Calculated properties

According to PBEsol on rescaled r2SCAN geometries, iodine at an interstitial site (I_{i}) in NiAl (space group Pm-3m) (I takes a site of Al and pushes that atom out, under 1 bar each of HI and H2, if no compound forms) (remark: not checked against measurements; the lowest interstitial has a host atom off its site, which may take a high barrier to reach; the small cell strains the interstitial, raising its energy) has a log₁₀ solubility of I (I/host atomic ratio) at 100 °C of -124.9, a log₁₀ solubility of I (I/host atomic ratio) at 400 °C of -70.8 and a log₁₀ solubility of I (I/host atomic ratio) at 800 °C of -45.7. According to PBEsol on rescaled r2SCAN geometries, one iodine atom captured by a single vacancy in W (space group Pm-3n) (the lowest of the inequivalent W sites, vacancies in equilibrium, under 1 bar of I2, if no compound forms) (remark: not checked against measurements) has a log₁₀ solubility of I (I/host atomic ratio) at 100 °C of -62.9, a log₁₀ solubility of I (I/host atomic ratio) at 400 °C of -37.0 and a log₁₀ solubility of I (I/host atomic ratio) at 800 °C of -24.9. According to r²SCAN, iodine at an interstitial site (I_{i}) in Mo (space group Im-3m) (under 1 bar of I2, if no compound forms) (remark: not checked against measurements; the small cell strains the interstitial, raising its energy) has a log₁₀ solubility of I (I/host atomic ratio) at 100 °C of -153.4, a log₁₀ solubility of I (I/host atomic ratio) at 400 °C of -87.0 and a log₁₀ solubility of I (I/host atomic ratio) at 800 °C of -56.1. According to r²SCAN, iodine at an interstitial site (I_{i}) in IrAl (space group Pm-3m) (under 1 bar each of HI and H2, if no compound forms) (remark: not checked against measurements; the real crystal is probably full of vacancies, unlike this ideal one; the small cell strains the interstitial, raising its energy) has a log₁₀ solubility of I (I/host atomic ratio) at 100 °C of -200.9, a log₁₀ solubility of I (I/host atomic ratio) at 400 °C of -113.6 and a log₁₀ solubility of I (I/host atomic ratio) at 800 °C of -73.1.